DFT (PBEsol) gives CdZnSe2 (R3m) (+4.5% biaxial strain in the (0001) plane) a lattice parameter a of 4.320 angstrom, a c of 19.78 angstrom, a density of 5.232 g/cm³, an average nearest-neighbor distance of 2.523 angstrom, a shortest bond length from Zn to its first coordination sphere of 2.438 angstrom and a first-shell Zn bond distance (max.) of 2.575 angstrom.

DFT (PBEsol) predicts that VNbO4 (I4_1md) (no spin) has a lattice parameter a of 6.643 angstrom, a c of 5.765 angstrom, a density of 5.426 g/cm³ and an average nearest-neighbor distance of 1.948 angstrom.

DFT (PBEsol) predicts that Cs2LiGaBr6 (P4/mmm) has a lattice parameter a of 5.323 angstrom, a c of 10.82 angstrom, a density of 4.451 g/cm³ and an average nearest-neighbor distance of 2.776 angstrom.

PBE+D3(BJ) predicts that In3GaSe4 (P3m1) has a lattice parameter a of 3.962 angstrom, a c of 16.60 angstrom, a density of 5.373 g/cm³ and an average nearest-neighbor distance of 2.616 angstrom.